Crystal	Space group	System	Functional	Remark	Result
LiBTiO4	I-4	-	PBEsol	-	softest optical mode frequency at q = 0 (negative if unstable) 197.8 cm^-1; mean electronic dielectric constant ε∞ 3.593; average lattice thermal conductivity at 300 K 5.537 W m⁻¹ K⁻¹; lattice contribution to the thermal conductivity normal to the c axis at 300 K 5.727 W m⁻¹ K⁻¹; phonon thermal conductivity along the c-axis at 300 K 5.156 W m⁻¹ K⁻¹; lattice thermal conductivity (κxx + κyy + κzz)/3 at 300 K with one isotope per element 5.588 W m⁻¹ K⁻¹
RbCsAg3AuAs2	Cm	-	HSE06	-	softest optical mode frequency at q = 0 (negative if unstable) 25.40 cm^-1
BaZn2Sn	R-3m	-	SevenNet-0 (machine-learned potential)	-	bulk modulus B 36 GPa
Ta3Mo5	Cmmm	-	r2SCAN	-	λep 0.236; mean free path le of conduction electrons at 300 K 18.32 nm
ordered ZnSe0.5Te0.5	P3m1	at 2 GPa	PBEsol	-	average volume per atom 24.3 Å3/atom
ordered Mg0.6Zn0.4Se	I-4m2	+1% axial strain in the [110] direction	r2SCAN	-	cell parameter a 4.127 angstrom; lattice parameter c 29.20 angstrom; mass per unit volume 3.997 g/cm3; mean nearest-neighbor separation 2.520 angstrom; shortest center-to-vertex distance in the Se coordination polyhedron 2.474 angstrom; largest Se–ligand distance in the first coordination shell 2.565 angstrom
KAgCdSeS	P-1	-	r2SCAN+D3(BJ)	-	computed band gap 2.18 eV
Al2CO	R-3m	+2.25% equibiaxial strain in (10-10), other strain components zero	GW (G₀W₀@r2SCAN)	-	computed band gap 1.85 eV
NaYRuH6	F-43m	-2.4% equibiaxial strain in (111), other strain components zero	B3LYP	-	computed band gap 4.43 eV
VInAsF6	P3	-	TASK	-	total magnetic moment per atom 0.33 Bohr magnetons per atom
ordered Mg0.2Cd0.8S	Imm2	-	r2SCAN	-	mass per unit volume 4.245 g/cm3; mean nearest-neighbor separation 2.506 angstrom; cell parameter a 4.129 angstrom; cell parameter along the b axis 20.63 angstrom; lattice parameter c 5.824 angstrom; mean S–neighbor distance (4 nearest neighbors) 2.527 angstrom
Ti2HfSb	P4/mmm	-	optB88-vdW	without LO-TO splitting	maximum zone-center phonon frequency (no LO-TO splitting) 211 cm^-1
Na2LaBiTeS3	Pm	-	PBEsol	-	average volume per atom 26.2 Å3/atom
HfZr3C2As2	P3m1	-	MACE-MPA-0 (machine-learned potential)	-	bulk modulus B 140 GPa
AgCd2InS4	I-42m	-	LDA	-	computed band gap 0.43 eV
Cr3Si-type Mo3Pt	-	-	HSE06	-	N(E) within ~0.4 eV of EF 0.743 states/eV per atom
K2Na2SeTe	P4mm	-	HSE06	-	computed lowest direct band-gap energy E_dir 2.717 eV
Sn5SSe3Te	R3m	+1.5% uniaxial strain along [0001], other dimensions held	HSE06	doubtful: a control may not isolate what it is meant to, or may not be quite as described	computed band gap 0.35 eV
Ba6Te2S3Se	C2	-	LDA	doubtful	average electron effective mass 0.40 m_e
ZnAlInTiO6	R3	-	HSE06	doubtful: it includes the strain energy of another functional's geometry	energy of mixing ΔE_mix (reference states: ZnIn2TiO6 and ZnAl2TiO6, both in space group R3) 30.50 meV/atom
NbAu	Pmma	-	r2SCAN	-	intrinsic resistivity at 300 K 18.9 μΩ cm
Sn7GeAs8Se8	P2	at 3 GPa	rVV10	-	average volume per atom 27.2 Å3/atom
Lu2AlGaN4	C2/m	-	LDA	doubtful: it includes the strain energy of another functional's geometry	formation energy -1.45 eV per atom
ordered In0.2Ga0.8P	R3m	-	r2SCAN	without LO-TO splitting	maximum zone-center phonon frequency (no LO-TO splitting) 389 cm^-1